{"compound": "A-type La2O3", "system": "O vacancy defect neighboring Al replacing La (Vac_{O}–Al_{La}), most favourable atomic arrangement for each defect charge", "method": "DFT-HSE06", "remark": "not checked against measurements", "Ω_rel at q = 0 [Å^3]": -0.8, "formation energy sensitivity to equibiaxial tensile strain in the (001) plane for the defect with charge 0, ∂E_form/∂ε [meV/%]": 180, "minimum ∂E_form/∂ε over orientations, uniaxial tension along [100] with lateral relaxation, charge state 0 [meV/%]": 26, "highest slope of formation energy vs. tensile strain among defect orientations, uniaxial stress along [100], charge 0 [meV/%]": 40}
{"compound": "amorphous InGaZnO4 quenched at 270 K/ps", "system": "Zn atom (bonded to 3 O and 1 H; to 4 O without the defect; 1.76 Å from the defect) at an O vacancy holding one H (charge -1; as H on metal; the missing O was bonded to 1 In, 1 Ga and 2 Zn; nearest metals Zn at 1.8 Å, In at 2.0 Å, Ga at 2.2 Å, Zn at 2.3 Å and In at 3.4 Å)", "method": "LAK on r2SCAN geometries", "remark": "such values missed their lab check; a learned potential made the glass; it may ionize in a larger cell; metals trap two of the electrons, and in HSE06 such forms are almost never as stable as charge +1; includes a lasting rearrangement of the glass", "zinc-67 quadrupolar coupling C_Q [MHz]": 18.8}
{"compound": "monoclinic Sn2Cu5S7", "space_group": "C2", "system": "r2SCAN-relaxed structure, b < c < a", "method": "HSE06 + Boltzmann transport with a constant mean free path", "remark": "the same calculation in r2SCAN missed its lab check", "n_H(295 K) from the magnitude of the mean Hall coefficient [×10²² cm⁻³]": 0.495, "carrier Hall mobility normalised to a mean free path of 1 nm at 295 K [cm2/V·s]": 3.43}
{"compound": "decomposition of adsorbed Al(CH3)2F to adsorbed Al(CH3)F and adsorbed CH3 on Al/Rh-terminated RhAl(110)", "method": "optB88-vdW//rev-vdW-DF2", "remark": "this method puts whole depositions too far uphill", "reaction energy E_rxn, non-interacting separate adsorbates [eV]": -0.09}
{"compound": "CoCp(CO)2 adsorbed on bare NiSi(010), in the setting Pnma, whose b is the shortest axis", "system": "not dissociated, surface concentration 0.89E14 cm-2", "method": "r2SCAN+rVV10", "remark": "partly dissociated, with a bond stretched by over 18%; the thin slab distorts; the surface is metastable, as it has a lower form; a bond of the surface opens", "min. d(Co–Ni), adsorbate Co to surface Ni [Å]": 2.44, "min. d(Co–Si), adsorbate Co to surface Si [Å]": 2.25, "min. d(C–Ni), adsorbate C to surface Ni [Å]": 1.90, "min. d(C–Si), adsorbate C to surface Si [Å]": 1.98, "largest change in Co–C bond distance upon adsorption [Å]": 1.581, "largest C-C bond length change, adsorbed minus free molecule [Å]": 0.109}
{"compound": "bare TiN(100) versus amorphous Si3N4 with 4.3 NH2 and 4.3 NH per nm²", "system": "initial uptake of bis(cyclopentadienyl)ruthenium after the inhibitor acetic acid (100 Pa; a full layer wherever it stays), precursor at 10 Pa", "method": "transition-state theory on optB88-vdW//r2SCAN+rVV10 (no better than guessing on published processes)", "remark": "r2SCAN+rVV10 missed its lab check on sticking probabilities; first steps on ideal surfaces, not a film's selectivity; one patch of a glass that a learned potential made; the limits are for a further step that takes 1 s or no time; the slab has a lower form; this approach missed its lab check on selectivity; uptake on TiN(100) may be too low", "lower-bound log₁₀ uptake-rate ratio, TiN(100)/Si3N4, at 150 °C": -10.6, "lower-bound log₁₀ uptake-rate ratio, TiN(100)/Si3N4, at 250 °C": -9.1, "lower-bound log₁₀ uptake-rate ratio, TiN(100)/Si3N4, at 350 °C": -7.4, "log10 of the TiN(100)/Si3N4 uptake rate ratio, upper limit, at 150 °C": -5.3, "log10 of the TiN(100)/Si3N4 uptake rate ratio, upper limit, at 250 °C": -4.1, "log10 of the TiN(100)/Si3N4 uptake rate ratio, upper limit, at 350 °C": -3.3}
{"compound": "Σ67 (337)[1-10] symmetric tilt grain boundary in diamond-cubic Ge", "method": "DFT-r2SCAN", "remark": "from thin grains and few k-points, so it can be tenths of an eV off; a lower structure may exist; may depend on the cell's size", "calculated E_g [eV]": 0.52}
{"compound": "gaseous FeBr(CO)4", "system": "name: bromotetracarbonyliron", "method": "ωB97X-D3(BJ)", "Fe partial atomic charge (Hirshfeld) [e]": -0.01, "Br partial atomic charge (Hirshfeld) [e]": -0.23, "least positive net Hirshfeld charge on one coordinated CO [e]": 0.03, "most positive Hirshfeld charge on a single CO ligand [e]": 0.07, "Hirshfeld ρ_s(Fe)": 0.90, "Hirshfeld ρ_s(Br)": 0.06}
{"compound": "Sr5Ti4O13 in the Ruddlesden-Popper structure", "system": "(001) film at +1% biaxial strain, space group Cmc21", "method": "DFT (LDA)", "remark": "not checked against measurements; its symmetry isn't settled", "calculated energy gap [eV]": 1.85}
{"compound": "decomposition SiClF3* → SiF3* + Cl* over MnP-structured RhSi (011), Si termination, axes b < a < c", "method": "optB88-vdW//rev-vdW-DF2", "remark": "the same calculation in rev-vdW-DF2 missed its lab check", "activation energy from the adsorbed reactant [eV]": 0.73, "E_a,app (from the gas-phase reactant) [eV]": 0.33}
{"compound": "glassy phosphosilicate network of composition Si32P4O74 with 0.125 P atoms per Si", "system": "reaction Si-O + H2 → Si-H + H-O of one molecule with one Si-O bond, for the bond with the lowest-energy transition state found", "method": "r2SCAN on r2SCAN+rVV10 geometries", "remark": "barely checked against measurements; the glass is a bond-switching model; probably about 0.2 eV too low, to judge by coupled cluster on molecules", "barrier height from the molecule's lowest-energy configuration adjacent to the bond [eV]": 2.12}
{"compound": "amorphous InZnO_x (In/Zn = 2/1)", "system": "O atom (bonded to 3 In and 1 Zn; 2.65 Å from the defect) at interstitial H (charge -1; as a hydroxyl; nearest metals Zn at 2.6 Å, In at 2.7 Å, In at 2.8 Å, Zn at 2.9 Å and In at 3.1 Å)", "method": "LAK on r2SCAN geometries", "remark": "such values missed their lab check; a learned potential made the glass; it may ionize in a larger cell; metals trap two of the electrons, and in HSE06 such forms are almost never as stable as charge +1", "C_Q (e²qQ/h) of ¹⁷O [MHz]": 3.45}
{"compound": "an isolated pair of neutral Br and Rb atoms", "system": "lowest electronic state found, classical scattering by the repulsive part of the potential, by centre-of-mass energy", "method": "scalar-relativistic PBE0", "remark": "not checked against measurements", "cross section for momentum transfer at an energy of 100 eV [Å²]": 4.93, "cross section for momentum transfer at an energy of 300 eV [Å²]": 2.90, "cross section for momentum transfer at an energy of 1000 eV [Å²]": 1.50, "cross section for momentum transfer at an energy of 3000 eV [Å²]": 0.787}
{"compound": "orthorhombic Al3Ni5", "space_group": "Cmmm", "system": "interstitial Al (Al_{i}), with off-site displacement of a single Ni atom, b axis longer than a", "method": "RPBE + defect scattering theory", "remark": "not checked against measurements; less reliable, as a host atom has left its site; may depend on the cell's size", "Δρ_0,avg/c in the dilute limit [μΩ cm per at.%]": 46.9}
{"compound": "the gas-phase ion-pair formation e⁻ + GeMe(OMe) → Ge(OMe)⁺ + CH3⁻ + e⁻", "method": "CCSD(T)//ωB97X-D3(BJ)", "remark": "not checked against measurements", "0 K thermochemical threshold energy [eV]": 9.21}
{"compound": "methylated amorphous SiO2 (a model of SiOCH), with 2.8 Si-CH3 and 1.4 OH per nm²", "system": "ethanol adsorbed, 1.45 nm² cell", "method": "r2SCAN+rVV10", "remark": "one patch of a glass that a learned potential made; the slab may have a lower form", "Δμ_z of the cell on adsorption, with z along the outward normal and positive meaning positive end outward [e Å]": 0.07, "ZPE correction to the adsorption energy [eV]": 0.06, "molar entropy of adsorption (harmonic) at 250 °C and 1 bar [J/(mol K)]": -157}
{"compound": "NMe3 adsorbed on amorphous Si2N2O with 1.7 NH2, 3.4 OH and 3.4 NH per nm²", "system": "not dissociated, surface concentration 0.85E14 cm-2", "method": "RPBE-D3//r2SCAN+rVV10", "remark": "not checked against measurements; one small patch, and a learned potential made the glass; the surface is metastable, as it has a lower form", "electronic adsorption energy ΔE_ads, exothermic negative [eV]": -0.62}
{"compound": "free-standing 2H-phase MoS2 monolayer with one S atom replaced by NO", "method": "r2SCAN+rVV10", "remark": "the same atoms are lower as another defect; a lower bound, as the guest's own compounds aren't counted; not checked against measurements", "formation energy in the neutral charge state in the Mo-rich limit, with N and O referenced to gas-phase N2 and O2, respectively [eV]": -0.12, "formation energy in the neutral charge state in the S-rich limit, with N and O referenced to gas-phase N2 and O2, respectively [eV]": 1.27}
{"compound": "gas-phase reaction AlCl2(hmds) → AlCl2 + hmds", "system": "hmds: bis(trimethylsilyl)amido", "method": "ωB97M(2)//PBE0-D3(BJ)", "remark": "not checked against measurements", "bond-breaking enthalpy at 298 K [kJ mol⁻¹]": 474.8}
{"compound": "hexagonal TaN", "space_group": "P-6m2", "system": "migration of the F interstitial", "method": "RPBE on rescaled r2SCAN geometries", "remark": "not checked against measurements; a lower path may have been missed", "E_m along [001] (no ZPE) [eV]": 3.34, "activation energy for migration parallel to [001] including r2SCAN zero-point energy [eV]": 3.31}
{"compound": "HF-treated amorphous HfO2 with 6.7 HF/nm² adsorbed on a surface that started with 6.7 OH/nm²", "system": "removal of one surface atom as HfF4(g), 1.20 nm² surface cell", "method": "HSE06//r2SCAN+rVV10", "remark": "not checked against measurements; a rebuilt layer, which a real surface needn't reach; an upper bound; one patch of a glass that a learned potential made", "ΔE_removal at the most favorable site found, with any ligands drawn from the surface [eV]": 4.98}
{"compound": "gas-phase dissociative ionization e⁻ + Zr(NMe2)2(OH) → Zr(NMe2)2 + OH⁺ + 2 e⁻", "method": "ωB97M-V//ωB97X-D3(BJ)", "remark": "not checked against measurements; a ground state's spin is unsure; spin-contaminated", "0 K thermochemical threshold energy [eV]": 18.57}
{"compound": "a free-standing (011) film of 8 cation layers cut from monoclinic (P21/c) ZrO2", "system": "with 1 × (O added as a peroxide) on each face per 38 Å² cell", "method": "r2SCAN+rVV10", "remark": "not checked against measurements", "mean bond length of peroxide O bound to 3 cations (at the surface) [Å]": 2.33, "mean Bader charge of peroxide O bound to 3 cations (at the surface) [e]": -0.76}
{"compound": "polycrystalline CsCl-type NiAl interconnect line with a 1 nm nonconducting liner", "system": "trench twice as deep as wide, 295 K, diffuse walls, grain length three times the conductor's width", "method": "LAK + a Boltzmann-Landauer line model", "remark": "not checked against measurements; some of the line model's inputs missed their lab checks; the grain boundaries' resistance may not be converged; the grain boundaries' resistance may depend on the cell", "interconnect line resistance per unit length, trench width 12 nm [Ω/μm]": 635}
{"compound": "amorphous-phase In2O3", "system": "O atom (bonded to 4 In; 3.23 Å from the defect) at an O vacancy holding two H (charge 0; as two H on metals; the missing O was bonded to 4 In; nearest metals In at 2.0 Å, In at 2.1 Å, In at 2.9 Å, In at 3.2 Å and In at 3.6 Å)", "method": "LAK on r2SCAN geometries", "remark": "such values missed their lab check; a learned potential made the glass; the structure isn't a minimum in HSE06", "C_Q (e²qQ/h) of ¹⁷O [MHz]": 2.25}
{"compound": "isolated neutral Rb–Rb atom pair", "system": "most stable electronic state found", "method": "scalar-relativistic r2SCAN", "energy of the second-lowest electron configuration found relative to the lowest at r = 2.8 Å [eV]": 0.73, "energy of the second-lowest electron configuration found relative to the lowest at r = 3 Å [eV]": 0.69, "energy of the second-lowest electron configuration found relative to the lowest at r = 3.25 Å [eV]": 0.65, "energy of the second-lowest electron configuration found relative to the lowest at r = 3.5 Å [eV]": 0.61}
{"compound": "amorphous Al2O3 surface bearing 7.2 OH groups per nm²", "system": "reaction O-[C4H12NSi]* + MoO2Br2 → O-MoOBr2(O[C4H12NSi])* at a full inhibitor layer of bis(dimethylamino)dimethylsilane (bound by SiMe2(NMe2)2 + H* → SiC4H12N* + C2H7N; 1.8 per nm²), less one molecule per cell,, surface cell area 1.11 nm², p = 10 Pa", "method": "transition-state theory on optB88-vdW//r2SCAN+rVV10", "remark": "not checked against measurements; an unconfirmed saddle; one patch of a glass that a learned potential made; other bonds change too; the slab has a lower form; with estimated vibrations", "log10 of the forward rate constant from the adsorbed state (s⁻¹) at 400 °C": 2.6}
{"compound": "P substituting for Cu at the (112)[1-10] symmetric tilt grain boundary in θ-CuAl2", "system": "one solute atom per 0.83 nm²", "method": "RPBE", "remark": "not checked against measurements", "min E_seg vs. substitutional solute in bulk CuAl2 (E_seg < 0: segregation favored) [eV]": -0.11}
{"compound": "gas-phase dissociation TiCpCl3⁻ → TiCpCl2 + Cl⁻", "method": "ωB97M-V//ωB97X-D3(BJ)", "remark": "not checked against measurements", "energy of dissociation at 0 K [eV]": 2.22}
{"compound": "m-HfO2(001) between two Ti3AlC(001) contacts", "system": "O atom (bonded to 1 Al at 1.90 Å, 2 Hf at 2.05 to 2.17 Å and 1 Ti at 2.33 Å; 1.6 Å into the monoclinic HfO2(001) from the electrode's outer plane) in a stack", "method": "PBEsol ΔSCF on r2SCAN geometries", "remark": "atoms' shifts narrowly missed their lab check; one small model of the interface; the stack's own moments are left out; the oxide's binding energies are probably too high", "O 1s binding energy relative to the Fermi level, calibrated to one measured line [eV]": 531.67}
{"compound": "gaseous MgBr2", "method": "PBE0-D3(BJ)", "molecular dipole moment [D]": 0.00, "HOMO energy, E_HOMO [eV]": -8.43, "calculated HOMO-LUMO separation [eV]": 6.54, "E_ZPVE [kJ mol⁻¹]": 5.4, "standard molar entropy S°_m(298 K) [J/(mol K)]": 292, "strongest infrared absorption peak, harmonic wavenumber [cm⁻¹]": 527}
{"compound": "the reaction Mo(H2O)N* → MoN* + H2O* on Mo/N-terminated β-Mo2N(001)", "method": "rev-vdW-DF2", "remark": "this method puts whole depositions too far uphill", "reaction energy E_rxn, non-interacting separate adsorbates [eV]": 0.31}